Simulation summary

| Crystal | System | Functional | Remark | Result |
|---|---|---|---|---|
| amorphous phase of In-Ga-Zn-O with 2:3:1 cation stoichiometry | Ga atom (bonded to 4 O; 3.41 Å from the defect) at interstitial H (charge -1; as H on metal; nearest metals In at 1.9 Å, In at 1.9 Å, In at 2.8 Å, Ga at 3.0 Å and Ga at 3.1 Å) | HSE06 on r2SCAN geometries | such values missed their lab check; a learned potential made the glass; usually not the lowest form at this charge; includes a lasting rearrangement of the glass | quadrupole coupling C_Q of ⁷¹Ga -19.0 MHz |
| reaction chd* → cyclo[CH2CHCHCHCHCH]* + H* on Mo(110) precovered with 2.3 (Cp) per nm² | 1.75 nm² cell, chd: 1,3-cyclohexadiene | RPBE//rev-vdW-DF2 | the clean surface's cell may differ in width | energy of the transition state less that on the clean surface, both relative to the gas 1.05 eV |